Computed values

Formula, Space group, Method, r2SCAN Eg w/o SOC [eV]
Cs2Mg2BiSb, P4mm, DFT-r2SCAN, 1.09
tetragonal BiBaTe2F, "P4/nmm, no. 129", DFT-r2SCAN, 0.65
monoclinic Al10Si2O19, "Pm, no. 6", DFT-r2SCAN, 4.44
monoclinic Cs3HIBr, "P21/m, no. 11", DFT-r2SCAN, 3.28